According to r²SCAN, Cu3Sc2AlO6 (C2/m, no. 12) (remark: doubtful) has a hole effective mass (harmonic mean over directions) of 2.852 m_0.
According to GGA-PBEsol, LiAg4F5 (I4/m, no. 87) (remark: doubtful: the gap is so narrow that the bands may be inverted) has a hole effective mass (harmonic mean over directions) of 2.032 m_0.